Simulation summary

r²SCAN predicts that Pb2MnSbO8 [C2/m] has a formation energy per atom of -1.35 eV/atom.

r²SCAN gives BaAcNpN4 [I4mm] an energy above the convex hull of 58 meV/atom, an atomization energy per atom of 5.38 eV/atom, a volumetric mass density of 8.88 g cm⁻³ and a formation energy with SOC of -1.272 eV/atom.

r²SCAN predicts that intermetallic Ca2La3Mg2 [Cmmm] has an atomic volume of 35.3 Å^3/atom.

r²SCAN gives TlVPS5 [C2/m] a formation energy per atom of -0.67 eV/atom.

r²SCAN predicts that ZnZr4N2S [P-6m2] has an elastic stiffness C11 of 272 GPa, an elastic stiffness C12 of 113 GPa, an elastic stiffness C13 of 95.9 GPa, an elastic stiffness C33 of 253 GPa and an elastic stiffness C44 of 108 GPa.

r²SCAN shifted to the HSE06 gap gives La4O3Br4 [Pmm2] a theoretical absorption onset energy minus bandgap of 0.43 eV, a photon energy hν at the 10 per micron onset of direct absorption of 1.76 eV, a direct optical absorption coefficient α at λ = 589 nm of 32 per μm and an ideal PCE at 0.5 μm absorber thickness (direct transitions only) of 20.1 %.

r²SCAN+rVV10 predicts that the cesium cerium nickel sulfide CsCeNiS3 [Cmcm] has a TN of 26 K, a T_ord (mean field) of 51 K, a Weiss constant θ of 29 K, a magnon energy bandwidth of 43 meV and a max. magnon speed of 8.6 km s⁻¹.

r²SCAN+U gives Tl2Mn3O8 [C2/m] a 6s orbital population per Tl atom (occupied states) of 0.8, a mean energy of the filled thallium 6s states measured from the Fermi level of -6.67 eV, a 6p orbital population per Tl atom (occupied states) of 0.7, a mean energy of the filled thallium 6p states measured from the Fermi level of -4.78 eV, a 3d orbital population per Mn atom (occupied states) of 4.9 and a mean energy of the filled manganese 3d states measured from the Fermi level of -4.63 eV.

r²SCAN+rVV10 gives the cesium actinium tin sulfide CsAcSnS4 [P21/m] a hole eff. mass (b direction) of 0.29 m0, an effective mass of holes in the a direction of 4.0 m0 and a hole effective mass perpendicular to the ab plane of 26 m0.

r²SCAN+U+rVV10 predicts that the cesium sodium chromium bromide Cs4NaCr3Br12 [Im-3m] has a density of states at the Fermi energy of 0.076 per eV per atom.

r²SCAN predicts that intermetallic Y2NiIrZn [Imm2] has a resistivity–mean free path product along the worst axis of 30.8 ×10⁻¹⁶ Ω m².

r²SCAN predicts that the lanthanum scandium palladium antimonide La2ScPd4Sb3 [P-4m2] has a Fermi-level DOS including spin-orbit effects of 0.45 per eV per atom.

r²SCAN+rVV10 predicts that the potassium lanthanum uranium sulfide K3La3US8 [R-3m] has an electron effective mass m* of 3.00 m0.

r²SCAN gives Hf2ZnAs [P21/m] a 400–700 nm absorption cross section per volume of a sphere in water in the small-particle limit of 13 μm²/μm³ and a 700–1350 nm absorption cross section per volume of a sphere in water in the small-particle limit of 6.1 μm²/μm³.

r²SCAN gives intermetallic TaWMn4 [F-43m] a Fermi-level DOS including spin-orbit effects of 0.94 per eV per atom and a cohesive energy with SOC of 4.62 eV/atom.

r²SCAN predicts that MnRh5Al4 [P4/mmm] has an average interband dielectric loss factor ε″ over the 800–2500 nm band of 28.